* Co2CuAl3 (P4/mmm), (101) face, thickness t = 5.4 Å: HSE06 (remark: doubtful: the cells may be in different spin or electronic states, so their differences needn't come from the stated change) total magnetic moment per atom 0.42 μ_B/atom
* TiNiCo6 (Fm-3m): PBEsol+SOC total magnetic moment per atom 1.04 μ_B/atom
* MnPt7Si2 (I4/mmm), (100) face, thickness t = 7.9 Å: HSE12s (remark: not the ground state) total magnetic moment per atom 0.51 μ_B/atom
* Fe2Ga2S5 (P63/mmc): r2SCAN+rVV10 (remark: not the ground state) total magnetic moment per atom 0.89 μ_B/atom